DFT results

orthorhombic perovskite TiBaO₃, Au on the Ti site, 1 of 6 replaced by HSE -> calculated energy separation between the highest filled and lowest empty states 1.790 eV, net spin magnetisation per cell 1 Bohr magnetons, maximum site-projected spin moment 0.401 Bohr magnetons
Zn₃HgSSe₃ (010) surface (space group #8), film thickness 10.0 Å by r²SCAN -> calculated minimum direct band gap 1.735 eV
In₃Sr₂Ba, (101)-oriented slab, ≈8-Å-thick layer, film plane {310} in the underlying cubic frame, outermost In exchanged for Ga by r²SCAN -> mean density of states in a window of roughly ±0.2 eV centred on E_F 0.616 states/eV per atom
AuZr₂Ge₂ (100) surface (space group #127), film thickness 3.4 Å by HSE -> electron work function 4.71 eV